1. Cs2MoOCl5 (I4mm): r2SCAN meta-GGA formation energy -1.89 eV/atom
2. AgHg₂InSe₃S (Cm): SCAN (remark: doubtful: it includes the strain energy of another functional's geometry) formation energy -0.34 eV/atom
3. RbSnCl₃ (rubidium tin trichloride) (R3̄), neutral rubidium monovacancy (VRb), simulation box of 30 atoms: r2SCAN meta-GGA mean outward shift of the defect site's first shell of neighbours 0.260 Å, largest shift of a host atom 2.404 Å
4. Cd₈PS₅Te₂ (P4̄2m), dopants on mutually distant sites: r2SCAN meta-GGA shortest distance between the two P atoms 5.952 Å